First-principles data

formula, symmetry, system, lab value, theory, remark, result
rhombohedral TaAsBr, "R3m, #160", -, -, PBE+D3(BJ), -, density of states within about 0.2 eV of the Fermi level 0.961 states/eV per atom; mean Fermi velocity 2.091 10⁵ m/s
3R-MoS2, R3m, "sheet, 1 layer", MoS2 (P63/mmc): electron affinity = 4 eV, PBEsol, -, electron affinity 4.24 eV
trigonal InGaPSb, "P3m1, #156", "N_P (next to 1 Ga and 3 In), 1-in-8 replacement", -, PET-OMat-S+D3(BJ) (machine-learned potential), -, substitution energy 0.99 eV
Ti2SiGe, C2/m, "(010) surface, 5.5 Å film", -, PBE, -, density of states within about 0.2 eV of the Fermi level 1.018 states/eV per atom
BaSrAl8, C2/m, "In substituting for Al (site 3 of 3), 1 in 24", -, PBE, -, substitution energy -0.01 eV
Al4TeSeS2, -, "neutral V_Se in a sheet, supercell size: 32 atoms", -, PBEsol, doubtful, electron affinity 4.10 eV
monoclinic Ga7AlAs8, "Pm, #6", "neutral As_Ga (site 5 of 5), supercell size: 32 atoms", -, HSE06@PBE, -, calculated widest gap near the Fermi level 0.611 eV; calculated gap between filled and empty levels 0.611 eV
W2MoS3Se3, Cm, "sheet, 1 layer", -, PBE+D3(BJ), doubtful, ionization energy 5.51 eV